r2SCAN run on oxygen vacancy (V_O) in amorphous indium gallium zinc oxide with In:Ga:Zn = 5:1:6, 162-atom model no. 1 (remark: a learned potential made the glass; not checked against measurements; the RPA puts such levels lower in energy) finished: defect level +2/0 below E_C (positive = below the CBM), with each charge state at its minimum-energy site = -0.66 eV
HSE06 ΔSCF on r2SCAN+rVV10 geometries run on β-Si3N4 (0001) with surface densities of 6.0 nm⁻² for NH2 and 6.0 nm⁻² for NH, Hf atom (in C6H23HfN6Ti; bonded to 3 N, and to 4 N of the surface) of the adsorbed product of the step Hf-N-H* + Ti(NMe2)4 → Hf-N-Ti(NMe2)3* + HNMe2 (earlier: HfCl4 binds at N-H and loses Cl as HCl, then NH3 replaces the grafted group's Cl with NH2, releasing HCl (three times)), adsorbate coverage of 0.67 per nm² (remark: not checked against measurements; the product may have lower forms; less sure for a transition metal in a compound) finished: ΔE_B(Hf 4f7/2) relative to Hf bound to 4 Cl in HfCl4(g) = -5.22 eV
r2SCAN run on IrAl (Pm-3m), neutral Al vacancy, removed Al referred to the pure element (remark: not checked against measurements; the real crystal is probably full of vacancies, unlike this ideal one) finished: ΔE_f = 1.42 eV
HSE06 ΔSCF on r2SCAN geometries run on glassy InGaZnO4, Ga atom (with a share of the trapped electrons; neighbours O at 1.81, 1.86 and 1.92 Å; nearest metal In at 2.59 Å; 2.5 Å from the defect) at interstitial H (charge -1; as a hydroxyl; nearest metals Zn at 2.4 Å, Zn at 2.5 Å, Ga at 2.5 Å, Ga at 2.5 Å and In at 2.8 Å) (remark: not checked against measurements; a learned potential made the glass; metals trap two of the electrons, and in HSE06 such forms are almost never as stable as charge +1; without the cell's charged background, about 0.2 eV higher per unit of positive charge) finished: ΔE_B(Ga 2p) with respect to the pristine-film Ga average = -0.50 eV
transition-state theory on rev-vdW-DF2//r2SCAN+rVV10 (no better than guessing on published processes) run on bare TiN(100) versus amorphous Al2O3 with 7.2 OH per nm², initial uptake of MoOCl4 after the inhibitor butanal (100 Pa; a layer with a one-molecule gap in each cell wherever it stays), precursor at 10 Pa (remark: this method missed its lab check on sticking probabilities; first steps on ideal surfaces, not a film's selectivity; one patch of a glass that a learned potential made; the limits are for a further step that takes 1 s or no time; the slab has a lower form; this approach missed its lab check on selectivity; uptake on Al2O3 is rough; uptake on TiN(100) is rough) finished: lower bound on log₁₀(r_TiN(100)/r_Al2O3) at 400 °C = -1.4, lower bound on log₁₀(r_TiN(100)/r_Al2O3) at 550 °C = -4.4, upper limit of log10 of the uptake rate on TiN(100) over that on Al2O3 at 400 °C = 0.0, upper limit of log10 of the uptake rate on TiN(100) over that on Al2O3 at 550 °C = 0.0
B2GP-PLYP-D3(BJ)//ωB97X-D3(BJ) run on gaseous TiMeCl2⁻, triplet, anion of: dichloro(methyl)titanium (remark: the singlet is spin-contaminated, so the true gap is probably about twice this) finished: electronic energy of the singlet state with respect to the triplet state = 0.29 eV
r2SCAN-D4//ωB97X-D3(BJ) run on gas-phase dissociative ionization e⁻ + Fe(C4H6)(CO)3 → Fe(CO)3⁺ + 1,3-C4H6 + 2 e⁻, ligand: butadiene (remark: not checked against measurements) finished: 0 K thermochemical limit for the reaction = 10.50 eV
transition-state theory with Eckart tunneling on PBE0-D3(BJ)//ωB97X-D3(BJ) run on the gas-phase reaction Hf(N(CH3)2)4 + Si(NH2)4 → Hf(NHSi(NH2)3)(N(CH3)2)3 + HN(CH3)2, second reactant: a molecular model of an amino group; surface modeled: silicon nitride (remark: not checked against measurements; another of the model's groups binds in the highest saddle, which may lie too low; overstated, as the saddle lies below the reactants) finished: log10(k_∞/cm³ molecule⁻¹ s⁻¹) at 100 °C = -13.1, log10(k_∞/cm³ molecule⁻¹ s⁻¹) at 200 °C = -13.8, log10(k_∞/cm³ molecule⁻¹ s⁻¹) at 300 °C = -14.2, log10(k_∞/cm³ molecule⁻¹ s⁻¹) at 400 °C = -14.5